PBEsol predicts that rhombohedral CaSr7N4 (space group R3m) has a K0 of 28 GPa. LDA (VWN) predicts that cubic GaAg3 (space group Pm-3m) has an electronic DOS in a window of about ±0.2 eV centered on the Fermi energy of 0.331 states/eV per atom and a mean magnitude of the group velocity on the Fermi surface of 10.77 10⁵ m/s. PET-MAD-S 1.6 (machine-learned potential) predicts that tetragonal InAu2CaS4 (space group I-42m) has an E_f of -0.80 eV/atom. PBEsol predicts that Ti2PtAu (space group P4/mmm) has a second-order elastic constant C13 of 152.5 GPa, a second-order elastic constant C33 of 307.6 GPa, a second-order elastic constant C44 of 113.1 GPa, an intraband plasma frequency ωp (isotropic average) of 5.745 eV, an in-plane Drude plasma frequency of 5.638 eV and a c-axis Drude plasma frequency of 5.952 eV. PET-OMat-S+D3(BJ) (machine-learned potential) predicts that trigonal Sn2TeSe6 (space group P-31m) has an arithmetic mean of the Voigt and Reuss shear moduli of 16.08 GPa, a Young's modulus E in the Hill approximation of 41.55 GPa, a second-order elastic constant C11 of 88.00 GPa, a second-order elastic constant C12 of 28.01 GPa, a second-order elastic constant C13 of 20.04 GPa and a second-order elastic constant C33 of 30.85 GPa. PBEsol+SOC gives AgCuMnSiTe4 (space group I-4) an electronic DOS in a window of about ±0.2 eV centered on the Fermi energy of 0.087 states/eV per atom, a maximum atom-resolved spin moment of 4.176 μB and a maximum absolute m_orb over all atomic sites of 0.042 μB. r2SCAN predicts that orthorhombic CdSiPSb (space group I212121) has an electron effective mass of 0.13 m0. HSEsol gives PNO (space group I212121) (-1% biaxial strain in the (010) plane) a calculated smallest valence-to-conduction band gap at the same k-point of 7.149 eV. PBEsol gives tetragonal MgGeN2 (space group I-42d) (P = 3 GPa) a lowest optical-branch frequency at the BZ center (negative for an imaginary mode) of 250.9 cm⁻¹, a directionally averaged lattice thermal conductivity κL at 300 K of 63.53 W/mK, a κL (⊥ c, 300 K) of 62.36 W/mK, a κph ∥ c at 300 K of 65.85 W/mK and a lattice thermal conductivity (κxx + κyy + κzz)/3 at 300 K with one isotope per element of 70.72 W/mK. PET-OMAD-S (machine-learned potential) predicts that orthorhombic Al2Ga2N3P (space group Pmm2) has a θD from elastic constants of 579.8 K. HSE06 gives Y2C electride (space group R-3m) (remark: doubtful: it includes the strain energy of another functional's geometry) an E_f of -0.43 eV/atom. PBEsol gives tetragonal VNb2Si2 (space group P4/mbm) (remark: without LO-TO splitting) a highest Γ-point phonon frequency of 493 cm⁻¹.